DFT results

When the reaction Zn-O-H* + SiH(NMe2)3 → Zn-O-SiH(NMe2)2* + HNMe2 (next cycle's ligand exchange; following O-H* + ZnMe2 → O-ZnMe* + CH4 and then O-ZnMe* + H2O → O-Zn(OH)* + CH4; the grafted Zn is bonded to one O and one OH of the surface) on α-cristobalite SiO<sub>2</sub>(101) with a single-silanol density of 4.9 nm⁻² (simulation box cross-sectional area: 1.63 nm2) is calculated with r2SCAN+rVV10 (remark: includes a rearrangement of the surface; other bonds change too; the reference surface relaxed to a lower form), the zero-point correction to the adsorption energy of the unreacted molecule is -0.04 eV.